First-principles data

1. bare Co(0001) substrate, ordered monolayer of the alcohol C10H5F17O (R-OH → RO* + ½ H2, R = 1H,1H,2H,2H-perfluorodecyl), packing density 3.17 molecules/nm², 1 per supercell: rev-vdW-DF2 (remark: this kind of calculation missed its lab check; such tilts were far too large) cant angle of the chains from the surface normal 44 degrees